| formula | symmetry | method | remark | result |
|---|---|---|---|---|
| lone Sn in HfO2 at Δμ(O) = −3 eV | - | HSE | Fermi level 2 eV below the conduction edge | formation energy 0.601 eV |
| Lu4In2Se7 | Cmmm | r²SCAN+rVV10 | - | E_f -1.68 eV per atom |